Computed values

W-site Sn in amorphous W36Si14N50, averaged over sites
functional: r²SCAN
remark: a learned potential made the glass
Bader effective charge of Sn, positive for electron loss: 1.22 e
Sn Bader volume: 15.4 Å³
atomic magnetic moment of Sn: 0 μB
distance from Sn to its nearest neighbor: 2.12 Å

trigonal V2N (divanadium nitride) in P-31m, No. 162, Sn dopant on a N site (Sn_N), lowest-energy inequivalent site
functional: r²SCAN
QTAIM atomic charge q(Sn): -1.06 e
Sn magnetic moment: 0 μB
Ω_rel: 19.1 Å³
d_min(Sn-V): 2.36 Å

interstitially incorporated Sn in amorphous W64B20N16, starting positions at the largest voids, after relaxation, mean over sites
functional: r²SCAN
remark: a learned potential made the glass
Bader charge of Sn at rest: 0.17 e
VB(Sn), relaxed site: 18.2 Å³
magnetic moment of Sn at rest: 0 μB
d_min(Sn–X) at rest, X = any neighbouring atom: 2.60 Å

tetragonal NbAl3 (niobium trialuminide) in I4/mmm, No. 139, Sn dopant on an Al site (SnAl), lowest-energy inequivalent site
functional: r²SCAN
QTAIM atomic charge q(Sn): -1.18 e
Sn magnetic moment: 0 μB
Ω_rel: 6.3 Å³
d_min(Sn-Al): 2.79 Å
d_min(Sn-Nb): 2.89 Å

an extra Sn atom in amorphous Ta4N, relaxed from the largest voids, mean over sites
functional: r²SCAN
remark: a learned potential made the glass
Bader charge of Sn at rest: -0.88 e
VB(Sn), relaxed site: 21.5 Å³
magnetic moment of Sn at rest: 0 μB
d_min(Sn–X) at rest, X = any neighbouring atom: 2.69 Å

orthorhombic TiSi2 (titanium disilicide) in Cmcm, No. 63, Sn diffusing by the vacancy mechanism, substituting for Si, with an Si vacancy partner, cell setting a < c < b
functional: r²SCAN
Bader charge on Sn at the saddle point: -0.17 e
Sn magnetic moment at the saddle point: 0 μB
V_rel (saddle point): 5.5 Å³
shortest Sn-Si interatomic distance at the saddle point: 2.62 Å
shortest Sn-Ti interatomic distance at the saddle point: 2.71 Å

Ni2Si in Pnma, Sn migration by the interstitial mechanism, axes b < a < c
functional: r²SCAN
Bader charge on Sn at the saddle point: 0.47 e
Sn magnetic moment at the saddle point: 0 μB
V_rel (saddle point): 33.1 Å³
shortest Sn-Ni interatomic distance at the saddle point: 2.27 Å
shortest Sn-Si interatomic distance at the saddle point: 2.45 Å

cubic HfN (hafnium mononitride) in Fm-3m, No. 225, Sn diffusing by the vacancy mechanism, substituting for Hf, as a complex with a vacant Hf site
functional: r²SCAN
Q_Bader(Sn), lowest-energy state: 1.97 e
μ(Sn) in the lowest-energy state: 0 μB
ΔV_rel (ground state): 0.0 Å³
shortest Sn–N interatomic distance in the most stable configuration: 2.16 Å

alpha-stannous oxide in P4/nmm, No. 129, In-vacancy pair (InSn–VO), charge -1, atom: Sn with 3 O at 2.24 to 2.29 Å, 2.1 Å from the defect
functional: r²SCAN
remark: the vacancy's electrons may be shared out unevenly
net Bader charge on Sn in the ground state: 0.86 e
shift in the QTAIM atomic charge of Sn from its value in the defect-free crystal: -0.46 e

Sn on Ni's site in amorphous Ni50Ta50, mean over sites
functional: r²SCAN
remark: a learned potential made the glass
Bader effective charge of Sn, positive for electron loss: -0.34 e
Sn Bader volume: 18.2 Å³
atomic magnetic moment of Sn: 0 μB
distance from Sn to its nearest neighbor: 2.43 Å